DFT results

monoclinic SnNiCu2(0 1 0) surface in P21/m, 8.6 Å thick film; DFT (PBEsol); WF 4.68 eV